Simulation summary

Task: estimate the PBE result for AsIn3PSb (11-20) [#156] (8.7 Å film).
Answer: E_vac − E_CBM 3.94 eV

Q: What does r²SCAN give for Al4CuRu [#97]?
A: The ΔEf is -0.33 eV per atom.

Task: estimate the vdW-DF-cx result for AlGa4P5 (11-20) [#160] (7.7 Å film).
Answer: E_vac − E_VBM 5.31 eV

Q: What does LAK give for a neutral Li-on-Sn antisite (Li_{Sn}) in AgLi2Sn [#225] (32-atom cell, from the pure elements) (remark: doubtful: it includes the strain energy of another functional's geometry)?
A: The defect formation enthalpy ΔHf is 0.26 eV.

Q: What does PBE give for MoSi4Ti3 [#47] (under -1.5% of biaxial strain in the (010) plane (on the ordered crystal's own axes))?
A: The density of states within about 0.4 eV of the Fermi energy is 0.601 states/eV per atom.

Task: estimate the LAK result for Ba2NbS6Ti [#164] (remark: doubtful: it includes the strain energy of another functional's geometry).
Answer: energy relative to the composition-weighted average of BaTiS3 and BaNbS3 in their P63/mmc forms -17.65 meV atom⁻¹

Task: estimate the PBE result for the (11-20) surface of Sn5S2Se3 [R-3m] (6.3 Å film).
Answer: mean nearest-neighbor separation 2.696 Å, separation of the film's two opposite outermost atomic planes 4.932 Å and minimum interatomic distance 2.582 Å

Task: estimate the MS2 result for La incorporated on the Ca sublattice (La_{Ca}) in CaF2Na2O [#123] (under +1% of biaxial strain in the (001) plane (on the ordered crystal's own axes), 1 in 4) (remark: doubtful).
Answer: net spin magnetisation per cell 0.344 Bohr magnetons and largest local magnetic moment (spin contribution) 0.005 Bohr magnetons